Simulation summary

* VPd2Au in P4/mmm, +1.5% uniaxial strain along [100]: SevenNet-0 (machine-learned potential) (remark: without LO-TO splitting) highest-frequency Γ mode without LO–TO splitting 229 cm-1
* Al4CN2O in I-42m: B1WC calculated bandgap 3.01 eV
* Ti2Rh in I4/mmm, No. 139: MS-B86bl cell volume per atom 15.3 Å^3/atom
* MgCdZn2O4 in I-42m, No. 121: r2SCAN+D3(BJ) (remark: doubtful: it includes the strain energy of another functional's geometry) ΔH_f -1.81 eV per atom
* InSi2 in R-3m, No. 166: DFT-LDA D(E) averaged from about 0.2 eV below to about 0.2 eV above E_F 0.261 states/eV per atom, mean Fermi velocity ⟨v_F⟩ 12.29 10⁵ m/s
* LiYTe2 in P3m1, No. 156: DFT (PBEsol) m_e* 0.57 m₀
* Mo4Cu in I4/m, No. 87: PET-OMat-S (machine-learned potential) ΔH_f 0.22 eV per atom
* Y2SbTe in P4/mmm, No. 123: HSE06 hybrid DFT lowest q = 0 optical phonon frequency ν_opt (minus sign if imaginary) 55.93 cm-1
* Mg2Pb3 in R-3m, No. 166, [0001]–[11-20] shear strain: +2.4%: EAM (force field) (remark: doubtful: it relaxed to a cell whose proportions differ from the given one's by over 8%; without LO-TO splitting) highest-frequency Γ mode without LO–TO splitting 188 cm-1
* Nb2Pt in P4/nmm, No. 129: HSEsol bulk modulus B_0 228 GPa
* Rh3Pd3Zn3InGa2 in Cmm2, No. 35, at p = 8 GPa: DFT-LDA D(E) averaged from about 0.4 eV below to about 0.4 eV above E_F 0.341 states/eV per atom
* Si3GeO8 in P1, No. 1: rigid-ion Morse (force field) (remark: doubtful) cell volume per atom 18.3 Å^3/atom